First-principles data

| Crystal | Case | Method | Remark | Energy (enthalpy) relative to AcBbA BcCaB stacking [meV per unit cell] |
|---|---|---|---|---|
| bilayer of α-In2Se3-type In2S3 (fourfold side down) on α-In2Se3-type In2S3 (fourfold side up) midway between AcBbA BcCaB and AcBbA CaAbC stacking | under a vertical pressure of 1 GPa, sites lettered from the bottom, anions in capitals | HSE06-D3(BJ) on r2SCAN+rVV10 geometries | not checked against measurements; a layer's own planes slip at some shifts, so it may keep its form only by symmetry; sensitive to the layer spacing, which this method didn't relax | 38.55 |